Crystal  Case  Theory  Remark  Minimum Sn–N bond length [angstrom]  Distance from Sn to its farthest bonded N neighbor [angstrom]  Shortest Sn–O bond length to the surface [angstrom]  Sn-O bond length to surface (max) [angstrom]  z − z(top heavy atom of the adsorbate-free surface) [angstrom]
hydroxylated wurtzite ZnO(10-10) with 3.0 terminal OH, 3.0 bridging OH and 3.0 H2O per nm²  Sn atom (in C6H18N3Sn; bonded to 3 N, and to 2 O of the surface) of the adsorbed product of the step O-H* + Sn(NMe2)4 → O-Sn(NMe2)3* + HNMe2, coverage 0.75 per nm²  r2SCAN+rVV10  the product may have lower forms  2.03  2.12  2.04  2.18  1.5